First-principles data

At the r²SCAN+D4 level, Bi2S3 in R-3m (-1.5% biaxial strain in the (0001) plane) shows an energy difference ΔE with respect to the unstrained lattice of 4.107 meV per atom and an average in-plane normal stress (+ tensile, − compressive) of -1.631 GPa. At the DFT (PBEsol) level, Ta5N6 in #193 (-1% biaxial strain in the (0001) plane) shows an out-of-plane strain normal to (0001) of 0.659 %. At the GFN1-xTB (tight binding) level, ordered Si0.5Ge0.5 in #194 shows an average DOS within approximately ±0.2 eV of the Fermi level of 0.495 states/eV per atom, an average v_F of 6.307 10⁵ m/s and a relative energy E_rel (reference: P3m1 structure) of 365.6 meV per atom. At the DFT (r2SCAN) level, Sc3YBN5 in R3m shows a calculated minimum direct energy gap of 1.498 eV. According to DFT (PBE), MgCdSn2O6 in R3 (+3% uniaxial strain along [0001]) has a calculated band gap of 1.73 eV. According to DFT (PBEsol), HfGeSi2O8 in #5 (remark: doubtful) has a hole effective mass (harmonic mean over directions) of 2.875 m₀. According to DFT (PBEsol), HgZnSe2 in R3m (-2% biaxial strain in the (0001) plane) has a lowest zone-center optical phonon frequency (negative if imaginary) of 29.48 cm^-1. According to DFT (PBEsol), HfVCSi in R3m (at 20 GPa) has an average volume per atom of 12.2 Å3/atom.